Simulation summary

* ZnPb3 [#221]: PBEsol (remark: doubtful: the cell and its end members may not have kept one structure) energy of mixing from Pb and Zn in the Fm-3m structure 146.9 meV/atom